Simulation summary

* gaseous ScI, name: scandium monoiodide: ωB97M-V//ωB97X-D3(BJ) contribution of scandium 4s atomic orbitals to the molecular orbital holding the excess electron in the relaxed anion 79 %, contribution of iodine 5p atomic orbitals to the molecular orbital holding the excess electron in the relaxed anion 4 %, fraction of the excess-electron orbital not spanned by the occupied free-atom shells at the anion equilibrium geometry 14 %, r_rms of the extra electron's orbital in the relaxed anion 2.6 angstrom